{"compound": "homogeneous gas-phase protolytic reaction between SiCl(CH₃)₃ and N₂H₄ producing SiCl(CH₃)₂(NHNH₂) and CH₄", "method": "transition-state theory with Eckart tunneling on PBE0-D3(BJ)//ωB97X-D3(BJ)", "remark": "the same calculation in ωB97M-V missed its lab check on rates", "log10 of the rate constant in cm³ molecule⁻¹ s⁻¹ (100 °C, high-pressure limit)": -43.0, "log10 of the rate constant in cm³ molecule⁻¹ s⁻¹ (200 °C, high-pressure limit)": -37.2, "log10 of the rate constant in cm³ molecule⁻¹ s⁻¹ (300 °C, high-pressure limit)": -33.2, "log10 of the rate constant in cm³ molecule⁻¹ s⁻¹ (400 °C, high-pressure limit)": -30.4}
{"compound": "isolated neutral Cl–W diatomic system", "system": "interaction energy as a fraction of the bare internuclear repulsion, lowest state identified", "method": "scalar-relativistic r2SCAN", "remark": "not checked against measurements; lacks spin-orbit coupling, which matters here", "screening function (1.6 Å apart)": 0.000514, "screening function (1.8 Å apart)": -6.88e-05, "screening function (2 Å apart)": -0.000375}